Relaxed structures from a DFT study of these cases:
- a Ga vacancy with added H near the interface of Si3N4 on the polar faces of Al0.25Ga0.75N
- a Ga vacancy near the interface of Si3N4 on the polar faces of Al0.25Ga0.75N

They can include metastable forms and reference structures, such as a clean host or a free molecule. Learned potentials proposed many of the starting structures, and made any amorphous part.

A periodic cell (Al20Ga54H22N146Si50, charge +4), relaxed in r2SCAN:
292
Lattice="11.4786 0 0 -0.4415 11.4701 0 -0.3003 -0.2072 23.7841" pbc="T T T"
H 7.261 10.307 0.031
N 10.194 1.191 0.483
N 0.037 6.617 0.557
N 9.175 4.392 0.691
N 6.993 1.967 0.815
N 3.833 2.705 0.84
N 0.748 3.507 0.847
N 6.091 5.015 0.775
N 2.127 8.884 0.829
N 10.557 9.663 0.835
N 4.305 11.074 0.782
N 8.306 7.355 0.949
N 5.245 8.031 0.911
N 1.633 0.407 0.962
N 3.101 5.785 0.985
N 7.464 10.411 1.016
Ga 8.75 2.476 1.229
Al 0.397 1.664 1.349
Ga 1.794 7.037 1.345
Ga 10.143 7.839 1.327
Al 9.244 10.96 1.298
Ga 6.531 0.262 1.421
Ga 3.361 0.884 1.423
Ga 5.683 3.177 1.386
Ga 10.95 4.851 1.389
Ga 7.832 5.546 1.436
Al 4.771 6.256 1.439
Al 0.842 10.173 1.39
Ga 2.573 4.07 1.45
Ga 6.981 8.625 1.533
Ga 3.902 9.322 1.475
N 9.223 10.915 3.241
N 0.343 1.722 3.285
N 8.793 2.48 3.273
N 10.963 4.807 3.323
N 10.101 7.817 3.347
N 0.861 10.052 3.315
N 6.529 0.178 3.388
N 3.49 0.931 3.381
N 5.656 3.294 3.36
N 2.57 4.022 3.41
N 7.824 5.511 3.38
N 4.832 6.307 3.373
N 1.741 7.089 3.373
N 3.895 9.301 3.411
N 6.944 8.597 3.465
Ga 1.687 0.422 3.896
Ga 6.993 1.99 3.907
Ga 9.2 4.245 3.934
Al 3.05 5.795 3.879
Ga -0.001 6.555 3.923
Ga 8.295 7.305 3.918
Ga 10.558 9.66 3.883
Ga 10.092 1.207 3.954
Ga 3.9 2.722 3.971
Ga 0.808 3.474 3.95
Al 6.077 5.023 3.954
Al 5.202 8.057 3.99
Al 2.141 8.838 3.974
Ga 7.458 10.42 3.962
Ga 4.337 11.122 4.015
N 3.003 5.802 5.832
N 1.685 0.422 5.878
N 6.985 1.932 5.903
N 3.888 2.716 5.93
N 0.77 3.494 5.93
N 9.249 4.25 5.915
N 6.101 5.008 5.854
N 8.318 7.318 5.941
N 5.185 8.099 5.884
N 2.172 8.817 5.875
N 10.55 9.615 5.904
N 10.088 1.148 5.957
N -0.019 6.506 5.975
N 7.437 10.429 5.958
N 4.364 11.106 5.982
Ga 10.119 7.819 6.128
Ga 7.861 5.49 6.449
Al 1.763 7.077 6.438
Al 6.532 0.196 6.503
Ga 3.435 0.931 6.548
Ga 0.389 1.678 6.542
Ga 8.75 2.44 6.504
Ga 5.657 3.22 6.505
Ga 2.57 4.014 6.488
Al 10.975 4.731 6.485
Ga 4.772 6.286 6.475
Ga 6.946 8.63 6.454
Al 3.887 9.349 6.495
Ga 0.865 10.11 6.594
Ga 9.227 10.829 6.577
N 1.795 7.077 8.349
N 6.505 0.216 8.423
N 10.98 4.716 8.422
N 7.816 5.493 8.411
N 6.895 8.625 8.42
N 3.94 9.318 8.396
N 3.396 0.998 8.533
N 0.396 1.637 8.545
N 8.752 2.449 8.47
N 5.618 3.252 8.482
N 2.599 3.985 8.482
N 4.845 6.284 8.462
N 0.927 10.159 8.48
N 9.214 10.793 8.692
Ga 9.179 4.257 9.021
Al 6.069 4.969 9.045
Ga 0.237 6.316 8.986
Al 5.159 8.067 9.005
Ga 4.26 11.131 9.046
Al 1.692 0.349 9.137
Ga 6.954 1.982 9.091
Al 3.888 2.729 9.086
Ga 0.878 3.407 9.124
Ga 3.08 5.766 9.079
Ga 7.968 7.249 9.05
Ga 2.158 8.905 9.068
Ga 7.269 10.396 9.119
Ga 10.095 1.228 9.162
N 9.787 9.718 9.402
H 0.32 8.009 10.355
N 0.025 7.09 10.721
N 9.916 9.778 10.663
N 9.161 4.332 10.941
N 6.109 4.989 10.943
N 8.265 7.35 10.877
N 5.205 8.059 10.89
N 3.88 2.782 10.993
N 2.938 5.839 11.028
N 4.206 11.06 11.005
N 1.637 0.407 11.097
N 10.026 1.355 11.089
N 7 1.99 11.07
N 0.827 3.448 11.142
N 2.24 8.828 11.095
N 7.276 10.434 11.054
Ga 9.948 7.94 11.521
Ga 6.357 0.217 11.63
Al 8.707 2.604 11.599
Ga 7.806 5.607 11.628
Ga 4.773 6.265 11.576
Ga 6.922 8.612 11.582
Al 3.998 9.266 11.612
Ga 3.463 1.025 11.709
Al 0.329 1.639 11.7
Ga 5.636 3.233 11.665
Ga 10.878 4.529 11.678
Al 1.757 7.118 11.724
Ga 2.615 4.062 11.822
Ga 8.893 11.185 11.771
Ga 1.397 10.249 12.05
H 3.528 1.101 13.275
H 0.215 1.475 13.268
N 8.953 3.01 13.383
N 10.808 5.276 13.42
N 9.995 7.921 13.392
N 6.977 8.316 13.437
N 6.061 0.075 13.458
N 8.097 5.84 13.498
N 5.027 6.128 13.455
N 1.401 7.214 13.538
N 4.089 8.71 13.557
N 5.569 3.166 13.739
N 2.957 4.323 13.662
N 9.008 0.028 13.778
H 6.543 3.42 13.947
H 0.001 4.631 13.922
N 1.661 9.873 13.885
Si 9.133 4.625 13.975
Si 8.402 7.496 14.008
H 4.293 9.641 13.964
Si -0.21 6.936 14.096
Si 5.502 7.633 14.07
Si 4.558 4.686 14.242
H 0.451 2.689 14.293
H 9.325 11.003 14.316
Si 2.439 8.348 14.367
Si 5.623 1.399 14.53
Si 6.943 11.226 14.504
Si 8.854 1.777 14.583
N 0.541 3.47 14.952
Si 2.176 3.938 15.133
N 7.288 1.432 15.155
Si 0.916 10.649 15.16
N 1.529 0.85 15.382
N 10.684 10.668 15.528
N 9.218 4.365 15.617
N 10.122 1.874 15.747
N 3.378 2.775 15.703
N 8.488 7.928 15.69
N 4.665 0.507 15.796
N -0.393 6.844 15.829
N 5.71 7.681 15.765
N 6.585 10.21 15.788
Si 10.637 3.493 16.035
N 4.711 4.873 15.957
N 2.83 8.056 16.021
Si -0.1 0.827 16.157
Si 3.026 1.221 16.164
N 1.952 5.299 16.234
H 9.05 5.132 16.26
Si 7.048 8.63 16.312
Si 9.806 7.624 16.759
Si 4.395 7.948 16.779
N 1.294 10.035 16.763
Si 5.272 10.894 16.814
Si 4.542 3.381 16.864
H 6.464 2.141 16.979
Si 0.502 5.791 17.003
Si 3.436 5.428 17.073
Si -0.365 10.218 17.169
N 4.249 9.597 17.39
N -0.385 4.242 17.465
Si 2.519 9.186 17.489
N 5.699 2.406 17.601
H 6.817 6.059 17.687
N 2.585 1.387 17.797
N 10.296 8.94 17.8
N -0.146 0.337 17.861
N 9.401 6.45 17.922
N 6.853 0.148 18.042
N 4.062 6.726 17.968
N 7.092 8.793 18.013
N 3.477 4.033 18.057
H 2.057 0.638 18.218
N 0.606 6.783 18.428
H 8.708 2.174 18.621
Si 7.93 6.006 18.649
Si 2.671 2.758 18.813
Si 7.375 10.387 18.754
Si 10.071 3.906 18.919
Si 5.905 1.299 19.035
N 9.661 2.229 18.969
N 8.365 4.447 19.2
Si 10.57 6.533 19.222
N 2.112 8.865 19.202
Si 10.363 0.704 19.289
N 8.983 10.693 19.365
Si 10.108 9.314 19.516
Si 6.507 8.14 19.584
Si 4.28 6.293 19.699
N 4.981 -0.058 19.817
N 1.303 3.043 19.84
Si 1.605 7.283 19.804
N 10.943 5.004 19.931
N 3.835 2.309 19.969
N 5.427 4.917 20.03
N 2.563 5.875 20.131
N 7.502 6.873 20.101
N 4.898 7.939 20.134
N 6.415 2.492 20.246
N 9.895 7.782 20.171
N 6.647 9.766 20.184
Si 7.116 4.066 20.302
N 2.144 0.332 20.363
Si 1.134 4.67 20.483
N -0.027 9.9 20.463
Si 1.719 10.078 20.453
Si 4.903 3.381 20.625
Si 3.777 0.75 20.657
Si 4.784 9.743 20.671
Si 1.13 1.604 20.917
N 10.99 0.944 21.002
H -0.386 10.714 20.98
Si 8.694 7.381 21.331
N 0.7 7.378 21.421
H 0.159 8.242 21.383
N 3.138 9.885 21.542
Si 7.264 10.099 21.785
N 8.368 0.289 22.016
N 7.349 4.336 22.044
N 0.776 4.835 22.198
N 9.546 6.035 22.228
N 8.209 8.749 22.197
H 7.556 0.847 22.307
N 4.075 0.949 22.336
N 4.505 3.655 22.278
N 5.534 10.151 22.275
Si 9.805 1.26 22.367
N 1.669 2.297 22.407
N 10.108 3.038 22.387
H 5.467 6.154 22.416
Si -0.167 6.244 22.498
Si 8.958 4.406 22.69
Si 5.764 4.758 22.798
Si 4.051 10.832 22.812
Si 3.423 2.416 22.9
Si 0.37 3.35 22.9
H 1.903 8.659 23.59
H 10.188 9.42 23.594
H 7.957 7.307 23.719
H 4.982 7.882 23.674

A periodic cell (Al20Ga54H22N146Si50, charge +4), relaxed in r2SCAN:
292
Lattice="11.4786 0 0 -0.4415 11.4701 0 -0.3003 -0.2072 23.7841" pbc="T T T"
H 7.247 10.318 0.03
N 10.195 1.198 0.483
N 0.039 6.624 0.554
N 9.176 4.398 0.69
N 6.993 1.974 0.815
N 3.835 2.712 0.842
N 0.75 3.514 0.847
N 6.091 5.022 0.775
N 2.127 8.892 0.828
N 10.558 9.671 0.832
N 4.307 11.081 0.783
N 8.305 7.363 0.945
N 5.245 8.037 0.911
N 1.635 0.415 0.967
N 3.103 5.793 0.975
N 7.462 10.418 1.014
Ga 8.75 2.484 1.228
Al 0.397 1.673 1.35
Ga 1.796 7.044 1.341
Ga 10.142 7.846 1.321
Al 9.242 10.967 1.293
Ga 6.531 0.271 1.424
Ga 3.364 0.891 1.424
Ga 5.685 3.185 1.385
Ga 2.574 4.08 1.448
Ga 10.951 4.859 1.386
Ga 7.833 5.554 1.433
Al 4.77 6.263 1.438
Al 0.842 10.18 1.389
Ga 6.981 8.632 1.532
Ga 3.902 9.329 1.474
N 9.22 10.924 3.236
N 0.341 1.734 3.284
N 8.791 2.491 3.271
N 10.962 4.819 3.316
N 10.099 7.826 3.337
N 0.86 10.061 3.315
N 6.528 0.188 3.39
N 3.491 0.941 3.384
N 5.656 3.305 3.36
N 2.57 4.035 3.408
N 7.823 5.521 3.376
N 4.828 6.317 3.373
N 1.741 7.098 3.365
N 3.894 9.31 3.41
N 6.942 8.606 3.464
Ga 1.685 0.433 3.888
Ga 10.088 1.217 3.946
Ga 6.992 2.001 3.906
Ga 0.807 3.49 3.947
Ga 9.201 4.257 3.932
Al 3.047 5.806 3.884
Ga -0.002 6.566 3.919
Ga 8.295 7.315 3.915
Ga 10.554 9.667 3.874
Ga 3.899 2.736 3.968
Al 6.077 5.034 3.953
Al 5.2 8.066 3.991
Al 2.14 8.844 3.97
Ga 7.457 10.428 3.959
Ga 4.337 11.128 4.015
N 2.995 5.816 5.839
N 1.684 0.441 5.877
N 10.082 1.161 5.949
N 6.983 1.943 5.904
N 3.888 2.732 5.93
N 0.768 3.516 5.923
N 9.25 4.264 5.909
N 6.099 5.02 5.852
N 8.316 7.33 5.937
N 5.18 8.11 5.887
N 2.17 8.822 5.87
N 10.544 9.626 5.892
N -0.022 6.522 5.957
N 7.434 10.439 5.956
N 4.362 11.113 5.988
Ga 10.117 7.829 6.126
Ga 7.861 5.502 6.448
Al 1.748 7.087 6.45
Al 6.534 0.206 6.502
Ga 3.441 0.947 6.526
Ga 0.378 1.706 6.522
Ga 8.75 2.459 6.5
Ga 5.658 3.234 6.505
Ga 2.565 4.028 6.494
Al 10.974 4.755 6.492
Ga 4.767 6.296 6.476
Ga 6.944 8.638 6.452
Al 3.878 9.353 6.503
Ga 0.861 10.115 6.564
Ga 9.225 10.842 6.566
N 6.506 0.224 8.426
N 10.983 4.754 8.409
N 7.813 5.503 8.405
N 1.773 7.095 8.362
N 6.889 8.63 8.419
N 3.916 9.319 8.41
N 0.924 10.184 8.447
N 3.411 1.014 8.537
N 0.388 1.67 8.527
N 8.752 2.465 8.464
N 5.62 3.263 8.485
N 2.601 3.993 8.489
N 4.838 6.292 8.46
N 9.214 10.796 8.681
Al 1.7 0.391 9.007
Ga 9.191 4.279 9.032
Al 6.073 4.984 9.042
Ga 7.973 7.255 9.05
Al 5.152 8.071 9.003
Ga 4.265 11.125 9.025
Ga 6.961 1.997 9.089
Al 3.895 2.747 9.084
Ga 0.865 3.445 9.14
Ga 3.071 5.781 9.086
Ga 0.23 6.356 9.069
Ga 2.106 8.908 9.092
Ga 7.272 10.397 9.11
Ga 10.087 1.246 9.152
N 9.794 9.705 9.364
N 9.95 9.743 10.622
H 0.08 11.14 10.616
N 9.183 4.343 10.945
N 6.118 5 10.941
N -0.012 6.661 10.898
N 8.308 7.362 10.868
N 5.22 8.057 10.888
N 1.292 0.23 11.021
N 3.892 2.763 11.012
N 2.953 5.838 11.033
N 7.283 10.43 11.05
N 4.208 11.047 11.003
N 9.997 1.351 11.084
N 7.009 2.001 11.067
N 0.804 3.479 11.145
N 2.216 8.812 11.101
Ga 10.066 7.875 11.472
Ga 6.396 0.226 11.629
Al 8.73 2.642 11.601
Ga 10.948 4.857 11.557
Ga 7.839 5.61 11.617
Ga 4.774 6.263 11.579
Ga 6.951 8.597 11.574
Al 3.991 9.226 11.612
Ga 3.627 1.03 11.725
Al 0.247 1.742 11.725
Ga 5.67 3.258 11.669
Al 1.694 7.088 11.699
Ga 2.584 4.07 11.827
Ga 8.897 11.171 11.766
Ga 1.428 10.204 12.122
H 2.996 0.922 13.128
H 0.252 1.492 13.279
N 8.934 2.999 13.392
N 10.808 5.257 13.447
N 10.025 7.914 13.368
N 6.993 8.316 13.431
N 6.034 0.133 13.457
N 8.117 5.839 13.493
N 5.037 6.125 13.456
N 1.413 7.197 13.542
N 4.098 8.696 13.558
N 2.966 4.308 13.665
N 8.995 0.021 13.774
N 5.583 3.175 13.752
H 6.56 3.436 13.943
H 0.001 4.6 13.901
N 1.689 9.85 13.928
Si 9.163 4.619 13.963
Si 8.432 7.497 13.987
H 4.29 9.624 13.974
Si -0.202 6.91 14.101
Si 5.523 7.626 14.068
Si 4.562 4.691 14.246
H 0.464 2.678 14.308
H 9.301 10.985 14.314
Si 2.451 8.308 14.377
Si 6.929 11.228 14.5
Si 5.664 1.437 14.586
Si 8.863 1.778 14.588
N 0.56 3.442 14.983
Si 2.184 3.933 15.141
N 7.308 1.423 15.187
Si 0.931 10.631 15.19
N 1.55 0.834 15.387
N 10.699 10.661 15.538
N 9.218 4.35 15.614
N 10.132 1.864 15.747
N 3.398 2.768 15.701
N 8.506 7.937 15.677
N 4.68 0.512 15.808
N -0.381 6.848 15.839
N 5.725 7.676 15.764
N 6.578 10.206 15.777
Si 10.64 3.488 16.04
N 4.713 4.876 15.96
N 2.844 8.039 16.032
Si -0.088 0.824 16.158
Si 3.039 1.219 16.176
N 1.957 5.295 16.24
H 9.051 5.122 16.25
Si 7.063 8.629 16.304
Si 9.815 7.625 16.757
Si 4.412 7.941 16.783
N 1.302 10.025 16.788
Si 5.28 10.888 16.82
Si 4.551 3.387 16.87
H 6.49 2.162 17.001
Si 0.505 5.79 17.006
Si 3.438 5.431 17.077
Si -0.359 10.217 17.183
N 4.259 9.591 17.392
N -0.384 4.242 17.47
Si 2.53 9.172 17.502
N 5.71 2.415 17.609
H 6.822 6.059 17.686
N 2.588 1.39 17.802
N 10.298 8.94 17.808
N -0.137 0.34 17.866
N 9.406 6.453 17.923
N 6.858 0.147 18.043
N 4.074 6.723 17.975
N 7.1 8.796 18.007
N 3.481 4.033 18.058
H 2.055 0.642 18.221
N 0.613 6.782 18.434
H 8.711 2.174 18.628
Si 7.936 6.007 18.647
Si 2.676 2.76 18.817
Si 7.384 10.387 18.755
Si 10.075 3.908 18.92
Si 5.911 1.299 19.04
N 9.665 2.23 18.972
N 8.369 4.447 19.201
Si 10.574 6.534 19.223
N 2.124 8.859 19.214
Si 10.369 0.707 19.291
N 8.989 10.695 19.368
Si 10.113 9.313 19.521
Si 6.513 8.141 19.581
Si 4.287 6.292 19.705
N 4.986 -0.058 19.819
N 1.308 3.043 19.843
Si 1.61 7.28 19.811
N 10.946 5.005 19.934
N 3.842 2.308 19.97
N 5.433 4.915 20.033
N 2.57 5.873 20.136
N 7.507 6.874 20.099
N 4.906 7.94 20.137
N 9.901 7.782 20.176
N 6.653 9.767 20.183
N 6.422 2.492 20.25
Si 7.121 4.068 20.303
N 2.15 0.332 20.367
Si 1.137 4.67 20.485
N -0.02 9.901 20.465
Si 1.725 10.077 20.457
Si 4.91 3.38 20.628
Si 3.782 0.75 20.658
Si 4.79 9.742 20.674
Si 1.135 1.605 20.92
N 10.995 0.946 21.005
H -0.379 10.717 20.98
Si 8.698 7.381 21.332
N 0.706 7.379 21.426
H 0.165 8.244 21.386
N 3.145 9.887 21.547
Si 7.27 10.1 21.785
N 8.373 0.29 22.016
N 7.351 4.339 22.045
N 0.779 4.837 22.199
N 9.549 6.036 22.228
N 8.213 8.749 22.197
H 7.561 0.846 22.309
N 4.08 0.952 22.338
N 4.508 3.658 22.28
N 5.541 10.155 22.276
Si 9.809 1.263 22.368
N 1.672 2.299 22.41
N 10.11 3.041 22.386
H 5.468 6.158 22.414
Si -0.164 6.246 22.499
Si 8.961 4.409 22.69
Si 5.766 4.763 22.798
Si 4.058 10.837 22.813
Si 3.426 2.42 22.901
Si 0.372 3.352 22.9
H 1.905 8.668 23.589
H 10.191 9.429 23.59
H 7.954 7.318 23.714
H 4.981 7.888 23.673

A periodic cell (Al20Ga54H22N146Si50, charge +1, net moment 3 μB), relaxed in r2SCAN:
292
Lattice="11.4786 0 0 -0.4415 11.4701 0 -0.3003 -0.2072 23.7841" pbc="T T T"
H 7.25 10.32 0.012
N 10.195 1.2 0.465
N 0.041 6.628 0.536
N 9.173 4.406 0.675
N 6.986 1.979 0.772
N 3.83 2.714 0.833
N 0.749 3.52 0.833
N 6.087 5.024 0.766
N 2.125 8.896 0.825
N 10.559 9.678 0.805
N 4.3 11.081 0.773
N 1.635 0.416 0.932
N 8.298 7.366 0.911
N 5.237 8.039 0.897
N 3.097 5.799 0.953
N 7.461 10.422 0.995
Ga 8.736 2.495 1.238
Al 0.401 1.677 1.347
Ga 10.134 7.856 1.322
Al 9.244 10.964 1.299
Ga 6.533 0.279 1.423
Ga 3.358 0.891 1.438
Ga 5.687 3.184 1.4
Ga 10.948 4.867 1.396
Ga 7.834 5.567 1.442
Al 4.769 6.269 1.448
Ga 1.784 7.054 1.369
Al 0.836 10.183 1.397
Ga 2.573 4.084 1.459
Ga 6.981 8.63 1.528
Ga 3.898 9.33 1.489
N 8.785 2.509 3.244
N 9.223 10.932 3.217
N 0.358 1.748 3.257
N 10.962 4.834 3.305
N 10.099 7.832 3.281
N 0.859 10.071 3.305
N 6.521 0.203 3.367
N 3.486 0.948 3.379
N 5.659 3.312 3.356
N 2.575 4.052 3.402
N 7.82 5.536 3.362
N 4.819 6.322 3.365
N 1.738 7.105 3.358
N 6.939 8.606 3.435
N 3.893 9.317 3.412
Ga 1.68 0.437 3.92
Ga 10.097 1.237 3.926
Ga 6.996 2.006 3.933
Ga 9.199 4.277 3.946
Al 3.04 5.823 3.927
Ga 10.547 9.644 3.911
Ga 3.9 2.744 3.99
Ga 0.803 3.507 3.963
Al 6.082 5.047 3.97
Ga -0.031 6.597 3.973
Ga 8.321 7.334 3.956
Al 5.209 8.075 4.008
Al 2.133 8.853 3.99
Ga 7.449 10.427 3.952
Ga 4.338 11.137 4.035
N 2.997 5.834 5.85
N 1.687 0.451 5.881
N 10.101 1.222 5.875
N 6.989 1.947 5.905
N 3.893 2.739 5.932
N 0.777 3.531 5.918
N 9.252 4.288 5.898
N 6.101 5.031 5.857
N -0.025 6.54 5.921
N 8.32 7.344 5.89
N 5.185 8.121 5.889
N 2.159 8.839 5.884
N 10.535 9.635 5.863
N 7.415 10.443 5.901
N 4.363 11.12 5.988
Al 6.546 0.199 6.529
Ga 8.767 2.483 6.511
Ga 5.667 3.246 6.532
Ga 2.57 4.042 6.521
Al 10.985 4.788 6.511
Ga 7.869 5.543 6.484
Ga 4.772 6.312 6.513
Al 1.722 7.092 6.485
Ga 10.107 7.849 6.457
Ga 6.971 8.636 6.489
Al 3.879 9.356 6.527
Ga 9.217 10.901 6.5
Ga 3.44 0.95 6.57
Ga 0.386 1.722 6.555
Ga 0.822 10.135 6.58
N 6.53 0.203 8.44
N 10.997 4.78 8.413
N 7.824 5.539 8.426
N 1.734 7.089 8.381
N 10.074 7.795 8.392
N 6.938 8.615 8.442
N 3.922 9.314 8.42
N 9.083 11.027 8.409
N 3.422 1.006 8.538
N 0.423 1.698 8.535
N 8.765 2.495 8.46
N 5.636 3.275 8.496
N 2.615 4.004 8.489
N 4.829 6.305 8.479
N 0.931 10.211 8.482
H 10.329 8.738 8.702
Ga 9.204 4.304 9.019
Al 6.108 5.022 9.043
Ga -0.014 6.58 9.01
Ga 8.284 7.342 8.998
Al 5.215 8.083 9.024
Ga 10.115 1.224 9.124
Ga 6.988 1.985 9.084
Al 3.901 2.75 9.097
Ga 0.846 3.506 9.122
Ga 3.024 5.812 9.084
Ga 2.113 8.873 9.114
Ga 7.418 10.384 9.098
Ga 4.292 11.123 9.056
Al 1.699 0.418 9.172
N 9.201 4.318 10.949
N 6.138 5.007 10.946
N -0.011 6.655 10.937
N 8.353 7.393 10.907
N 5.219 8.083 10.918
N 3.911 2.769 11.011
N 4.268 11.046 11.008
N 1.696 0.455 11.121
N 10.077 1.293 11.069
N 7.046 1.979 11.065
N 0.823 3.5 11.137
N 2.969 5.841 11.052
N 2.179 8.813 11.099
N 7.447 10.411 11.058
Ga 10.971 4.873 11.517
Ga 4.793 6.274 11.55
Ga 6.47 0.163 11.581
Al 8.791 2.584 11.575
Ga 5.685 3.233 11.615
Ga 7.873 5.627 11.571
Ga 10.103 7.895 11.566
Ga 6.989 8.601 11.56
Al 3.933 9.263 11.597
Ga 3.492 0.967 11.7
Al 0.359 1.708 11.666
Al 1.674 7.084 11.673
N 10.563 9.782 11.682
Ga 2.61 4.051 11.752
Ga 9.104 11.067 11.838
Ga 0.999 10.14 11.942
H 0.23 1.551 13.249
H 3.798 1.152 13.293
N 6.108 0 13.417
N 8.932 2.956 13.388
N 10.791 5.212 13.447
N 6.978 8.286 13.448
N 8.073 5.784 13.495
N 5 6.113 13.461
N 9.992 7.803 13.476
N 1.409 7.145 13.559
N 4.067 8.689 13.561
N 5.585 3.15 13.738
N 2.982 4.259 13.687
N 9.021 0.018 13.831
H 6.565 3.383 13.941
H -0.025 4.54 13.863
Si 9.145 4.575 13.933
H 4.269 9.627 13.946
N 1.619 9.835 13.857
Si 8.389 7.428 14.007
Si 5.49 7.631 14.048
Si -0.206 6.843 14.118
Si 4.609 4.657 14.235
H 0.446 2.676 14.292
Si 2.404 8.342 14.334
Si 5.601 1.336 14.42
H 9.328 10.992 14.371
Si 6.958 11.195 14.496
Si 8.829 1.74 14.576
N 0.541 3.415 15.005
N 7.247 1.396 15.146
Si 0.905 10.607 15.129
Si 2.14 3.945 15.16
N 1.526 0.817 15.371
N 10.676 10.655 15.537
N 9.195 4.336 15.603
N 3.333 2.787 15.728
N 8.469 7.876 15.71
N 4.651 0.493 15.759
N 10.093 1.852 15.773
N 5.692 7.661 15.759
N 6.582 10.186 15.792
N -0.384 6.807 15.868
Si 10.605 3.474 16.035
N 4.731 4.848 15.959
N 2.814 8.045 16.022
Si -0.107 0.817 16.136
Si 3.024 1.185 16.125
H 9.031 5.129 16.209
N 1.953 5.289 16.259
Si 7.037 8.599 16.301
Si 9.804 7.6 16.754
Si 4.38 7.945 16.759
N 1.288 10.035 16.766
Si 5.269 10.883 16.782
H 6.429 2.072 16.923
Si 4.562 3.368 16.857
Si 0.489 5.774 17.017
Si 3.452 5.42 17.065
Si -0.365 10.21 17.163
N 4.243 9.595 17.382
N 11.076 4.225 17.47
Si 2.51 9.174 17.466
N 5.7 2.37 17.58
H 6.816 6.052 17.688
N 2.597 1.373 17.774
N 10.299 8.928 17.798
N -0.139 0.332 17.863
N 9.401 6.445 17.943
N 6.853 0.133 18.032
N 3.491 4.012 18.045
N 4.071 6.716 17.962
N 7.083 8.776 18.011
H 1.969 0.664 18.13
N 0.604 6.762 18.448
H 8.739 2.151 18.52
Si 7.929 6.001 18.649
Si 7.372 10.37 18.738
Si 2.671 2.74 18.799
Si 10.062 3.896 18.913
Si 5.917 1.283 19.02
N 9.646 2.217 18.976
N 8.357 4.437 19.196
Si 10.566 6.523 19.233
N 2.113 8.854 19.195
Si 10.361 0.696 19.281
N 8.979 10.683 19.358
Si 10.109 9.306 19.504
Si 6.505 8.135 19.58
Si 4.281 6.291 19.69
N 4.98 -0.056 19.809
N 1.299 3.035 19.82
Si 1.606 7.276 19.803
N 10.934 4.987 19.934
N 3.823 2.308 19.967
N 5.423 4.909 20.012
N 2.568 5.865 20.125
N 7.499 6.867 20.102
N 4.896 7.934 20.134
N 6.404 2.486 20.231
N 9.899 7.78 20.177
N 6.641 9.764 20.175
N 2.142 0.33 20.348
Si 7.114 4.054 20.297
Si 1.719 10.074 20.434
Si 1.127 4.661 20.473
N -0.026 9.897 20.452
Si 3.774 0.747 20.648
Si 4.898 3.377 20.616
Si 4.783 9.746 20.663
Si 1.125 1.6 20.908
N 10.987 0.941 20.995
H -0.386 10.71 20.97
Si 8.694 7.38 21.329
N 0.707 7.373 21.416
H 0.169 8.239 21.379
N 3.136 9.89 21.528
Si 7.261 10.104 21.776
N 8.364 0.293 22.008
N 7.346 4.329 22.034
N 0.779 4.834 22.185
N 9.547 6.033 22.214
N 8.205 8.755 22.176
H 7.562 0.836 22.349
N 4.071 0.95 22.325
N 4.503 3.654 22.267
N 5.529 10.157 22.262
Si 9.804 1.262 22.375
N 1.667 2.3 22.391
N 10.109 3.042 22.372
H 5.469 6.142 22.393
Si -0.163 6.245 22.504
Si 8.957 4.408 22.689
Si 5.764 4.753 22.801
Si 4.048 10.836 22.812
Si 3.421 2.416 22.899
Si 0.368 3.353 22.895
H 1.903 8.667 23.588
H 10.202 9.445 23.565
H 7.939 7.311 23.684
H 4.963 7.889 23.66
